Within r2SCAN+rVV10, Cs2TlBiF6 (Fm-3m) is found to have a formation enthalpy of -2.63 eV per atom. Within DFT (r2SCAN), TlPaF6 (R-3m, #166) is found to have an optical dielectric constant calculated with r2SCAN of 2.29. Within r2SCAN+rVV10, LaYH4Cl2 (R3m, #160) is found to have a net magnetic moment μ of 0.00 μB per atom. ZnVBrCl3 (Pmc2_1, #26) was studied in r2SCAN+U, where its mean atomic volume equals 25.0 A^3/atom.